Computed values

Task: estimate the GGA-PBE result for potassium manganese sulfide (KMnS$_2$) in C2/c, no. 15 ([100] axis strained uniaxially by +1.6%).
Answer: net magnetization 0.5 μ_B/atom

Q: What does GGA-PBE give for scandium iron germanide (ScFe$_6$Ge$_6$) in P6/mmm, no. 191 (shear strain of +2.25% between the [1$\bar{1}$00] and [11$\bar{2}$0] directions)?
A: The net magnetization is 0.8 μ_B/atom.

Task: estimate the GGA-PBEsol result for iridium copper fluoride (IrCuF$_8$) in Imm2, no. 44 ([100] axis strained uniaxially by -1.5%).
Answer: net magnetization 0.2 μ_B/atom

Q: What does GGA-PBE give for lanthanum iron copper oxide (La$_4$FeCuO$_8$) in Cmmm, no. 65 ((010) in-plane biaxial strain of +1.6%)?
A: The net magnetization is 0.2 μ_B/atom.

Q: What does LAK give for manganese cobalt nickel boride (MnCo$_2$NiB$_2$) in Cm, no. 8?
A: The net magnetization is 1.1 μ_B/atom.

Task: estimate the LDA (VWN) result for intermetallic Be$_{12}$V in I4/mmm, no. 139 ((001) in-plane biaxial strain of +1%).
Answer: net magnetization 0.0 μ_B/atom

Q: What does r²SCAN give for Cs2RbMn2F9 in P63/mmc?
A: The net magnetization is 0.6 μ_B/atom.

Task: estimate the DFT-LDA result for CuIn2SnO6 in P-6m2.
Answer: net magnetization 0.1 μ_B/atom

Q: What does revPBE give for GaVCSn in P3m1, no. 156?
A: The net magnetization is 0.1 μ_B/atom.

Task: estimate the AM05 result for rubidium manganese selenide (Rb$_2$MnSe$_2$) in Ibam, no. 72 ((100) in-plane biaxial strain of -1.2%).
Answer: net magnetization 1.0 μ_B/atom

Task: estimate the DFT-LDA result for cobalt cadmium oxide (CoCd$_5$O$_6$) in P3m1, no. 156.
Answer: net magnetization 0.3 μ_B/atom

Task: estimate the GGA-PBEsol result for hafnium chromium carbide (HfCr$_4$C$_5$) in R$\bar{3}$m, no. 166.
Answer: net magnetization 0.4 μ_B/atom

Task: estimate the PBE+D3(BJ) result for vanadium tungsten molybdenum sulfide (V$_2$WMoS$_8$) in P$\bar{6}$m2, no. 187 ((0001) in-plane biaxial strain of -2%).
Answer: net magnetization 0.1 μ_B/atom

Q: What does DFT-LDA give for FePS3 in C2/m (-2.4% biaxial strain in the (001) plane) (remark: not the ground state)?
A: The net magnetization is 0.0 μ_B/atom.

Q: What does GGA-PBE give for cadmium manganese zinc sulfide (Cd$_2$MnZnS$_4$) in Cm, no. 8?
A: The net magnetization is 0.6 μ_B/atom.

Q: What does GGA-PBE give for intermetallic Sc$_4$MnPb in F$\bar{4}$3m, no. 216?
A: The net magnetization is 0.1 μ_B/atom.

Q: What does GGA-PBEsol give for NiCo2AgAl2 in P-4m2?
A: The net magnetization is 0.5 μ_B/atom.

Task: estimate the PW91 result for manganese niobium arsenide (MnNbAs$_2$) in P$\bar{3}$m1, no. 164 ((0001) in-plane biaxial strain of +2%).
Answer: net magnetization 0.6 μ_B/atom

Task: estimate the rSCAN result for intermetallic CoAuCu in P3m1, no. 156 (at p = 10 GPa).
Answer: net magnetization 0.0 μ_B/atom

Q: What does GGA-PBEsol give for iron oxyfluoride (FeOF) in Pmn2$_1$, no. 31 ((001) in-plane biaxial strain of -2.4%)?
A: The net magnetization is 0.0 μ_B/atom.

Q: What does LAK give for ε-LiV$_2$O$_5$?
A: The net magnetization is 0.1 μ_B/atom.

Task: estimate the PBE+U result for BaVI$_6$O$_{18}$ in P1, no. 1.
Answer: net magnetization 0.0 μ_B/atom

Task: estimate the DFT-LDA result for hexagonal close-packed nickel (remark: doubtful).
Answer: net magnetization 0.6 μ_B/atom
As measured, Ni (phase not stated) has a saturation moment per atom of 0.62 μB (total moment, spin plus orbital).

Q: What does GGA-PBEsol give for intermetallic FeCo$_2$ in C2/m, no. 12 ([001] axis strained uniaxially by +1.5%)?
A: The net magnetization is 1.9 μ_B/atom.

Task: estimate the PBE+U result for rubidium iron zinc fluoride (Rb$_4$Fe$_3$ZnF$_{12}$) in R$\bar{3}$m, no. 166.
Answer: net magnetization 0.6 μ_B/atom

Q: What does DFT-LDA give for LaNi2 in P6/mmm (on the lattice of LaAg2)?
A: The net magnetization is 0.0 μ_B/atom.

Task: estimate the GGA-PBE result for iron (Fe) in I4/mmm, no. 139 (+2% biaxial strain in (001), no Poisson relaxation).
Answer: net magnetization 0.0 μ_B/atom
As measured, Fe (bct, I4/mmm) has a saturation moment per atom of 2.2 μB (40 K, 0.8 nm film on MgO(001), Au capped, polarised neutron reflection).

Task: estimate the GGA-PBE result for Mn$_6$AlBSb in P$\bar{6}$, no. 174.
Answer: net magnetization 1.1 μ_B/atom

Task: estimate the GGA-PBEsol result for titanium vanadium oxide (Ti$_3$VO$_6$) in R3, no. 146 ([11$\bar{2}$0] axis strained uniaxially by +2.25%).
Answer: net magnetization 0.1 μ_B/atom

Q: What does DFT-LDA give for intermetallic CoNiIn in P3m1, no. 156 (+3% biaxial strain in (0001), no Poisson relaxation)?
A: The net magnetization is 0.4 μ_B/atom.

Task: estimate the rSCAN result for intermetallic RhCo in Fd$\bar{3}$m, no. 227.
Answer: net magnetization 1.4 μ_B/atom

Q: What does DFT-LDA give for niobium manganese silicide (Nb$_2$MnSi$_6$) in C222, no. 21 ((001) in-plane biaxial strain of +3%)?
A: The net magnetization is 0.1 μ_B/atom.